DFT results

formula; space group; system; theory; remark; result
orthorhombic SnSi7; Amm2, #38; -; LDA; -; frequency of the lowest Γ-point optical mode (negative values denote imaginary frequencies) 61.11 cm⁻¹
hexagonal graphite (carbon); -; (0001) plane strained biaxially by -1%; LDA; -; frequency of the lowest Γ-point optical mode (negative values denote imaginary frequencies) 44.55 cm⁻¹
rhombohedral KYS2; R-3m, #166; -; PBE; -; "frequency of the lowest Γ-point optical mode (negative values denote imaginary frequencies) 99.30 cm⁻¹; mean clamped-ion dielectric constant 4.783; long-wavelength index of refraction (isotropic average) 2.187; ne − no -0.284"
monoclinic Bi2CSe; Cm, #8; -; SevenNet-l3i5 (machine-learned potential); doubtful: this method may have relaxed the cell to another structure than the given one; frequency of the lowest Γ-point optical mode (negative values denote imaginary frequencies) 56.93 cm⁻¹
tetragonal AgNaO; P4/mmm, #123; under 2.5 GPa pressure; PET-OMAD-S (machine-learned potential); -; frequency of the lowest Γ-point optical mode (negative values denote imaginary frequencies) 50.53 cm⁻¹
alpha-germanium telluride; -; -; PET-OMat-S (machine-learned potential); -; frequency of the lowest Γ-point optical mode (negative values denote imaginary frequencies) 98.32 cm⁻¹
orthorhombic FeNi2Pt; Pmmm, #47; -; PET-OMat-S (machine-learned potential); -; frequency of the lowest Γ-point optical mode (negative values denote imaginary frequencies) 113.2 cm⁻¹
trigonal CdHgSeTe; P3m1, #156; -1% axial strain in the [0001] direction; PET-OMAD-S (machine-learned potential); -; frequency of the lowest Γ-point optical mode (negative values denote imaginary frequencies) 18.55 cm⁻¹
rhombohedral Sc4C3; R-3m, #166; -; PET-OMat-S (machine-learned potential); -; frequency of the lowest Γ-point optical mode (negative values denote imaginary frequencies) 113.5 cm⁻¹
rhombohedral ScInN2; R-3m, #166; -; r2SCAN; -; frequency of the lowest Γ-point optical mode (negative values denote imaginary frequencies) 104.8 cm⁻¹
orthorhombic HfTi2O6; C222, #21; in the GeTi2O6 lattice; PBE; -; "frequency of the lowest Γ-point optical mode (negative values denote imaginary frequencies) -142.1 cm⁻¹; mean clamped-ion dielectric constant 3.288"
Sn5Bi; R-3m; -; PET-OMat-S (machine-learned potential); -; frequency of the lowest Γ-point optical mode (negative values denote imaginary frequencies) 36.84 cm⁻¹